Compound; Symmetry; System; Functional; Remark; Surface energy [J/m2]; measured
Pb2SnSe3; I4/mmm; (100) surface, 4.3 Å film; MACE-MPA-0 (machine-learned potential); -; 0.15; -
TaZrC2 (11-20); R-3m; 4.8 Å thick film; PET-OMAD-S (machine-learned potential); -; 3.71; -
Ta (tantalum); Im-3m; (001) facet, 14.8 Å thick film; LDA (VWN); doubtful: it includes the strain energy of another functional's geometry; 2.86; Ta (bcc, Im-3m): mean surface energy = 2.9 J/m² (value for 0 K)
VTiSi2 (010); Cmmm; 6.3 Å thick film; PBEsol; -; 1.51; -